Calculated properties

1. KZnSb [P-6m2], (11-20) surface, 6.7 Å film: HSEsol calculated band gap 1.25 eV
2. AlGa₈Pd₆ [R3̄], (0001) facet, 10.3 Å thick film: HSE calculated band gap 0.00 eV
3. InGeS₃ [P3̄1m], 2D sheet, thickness of 2 layers: HSE06+D3 calculated band gap 2.47 eV
4. HfZr4C4N [I4/mmm]: optB88-vdW calculated band gap 0.00 eV